## LiMnSbO [Pmma], on the lattice of LiMnAsO
DFT (r2SCAN) results
density of states within about 0.4 eV of the Fermi energy: 0.160 states/eV per atom
largest on-site spin moment: 3.056 μB

## Ge2SeTe, sheet, -0.75% biaxial strain in its plane
PET-OMAD-S (machine-learned potential) results
remark: without LO-TO splitting
ω_max(Γ): 217 cm⁻¹

## Sn2Pb3Si3 [Amm2]
DFT (r2SCAN) results
length of lattice vector a: 4.377 Å
lattice parameter b: 8.954 Å
unit cell dimension c: 12.76 Å
density: 6.264 g/cc
average nearest-neighbor distance ⟨d_NN⟩: 2.682 Å
shortest bond length from Pb to its first coordination sphere: 2.655 Å

## SnAs2Se2Te2 [I-4m2]
DFT-PBEsol results
E_f: 0.02 eV atom⁻¹